formula	case	theory	length of the new P-As bond in the product [Å]	length of the new H-As bond in the product [Å]
InAs(001)-β2(2×4), clean	reaction PH3(g) → PH2* + H* (dissociative adsorption) at the two atoms of one dimer (bare As and bare As), dimer of the uppermost layer, lateral cell area of 2.96 nm²	r²SCAN+rVV10	2.33	1.51